First-principles data

| compound | symmetry | system | experiment | theory | remark | me* [m0] |
|---|---|---|---|---|---|---|
| alpha-tungsten(VI) oxide | No. 130 | -0.75% uniaxial strain along [001] | unstrained WO3 (P21/c): electron mass = 0.9 m_e (298 K, approximate value) | PBEsol | doubtful | 0.26 |
| RbLaSe2 | No. 166 | - | - | r²SCAN | - | 0.65 |
| C4H4I2ZnN2 | Imma | at 3 GPa | - | optB88-vdW | - | 1.08 |
| silver aluminum oxide (AgAlO2) | No. 194 | +4.5% shear strain between [0001] and [11-20] | - | r²SCAN | - | 0.52 |